crystal, space group, case, theory, ionization potential [eV]
SnPtS4, C2/m, "sheet, 1 layer", HSE06@PBE, 6.69
tetradymite-type Sb2SeTe2, -, "atomically thin sheet, layer count 2", PBE+D3(BJ), 4.71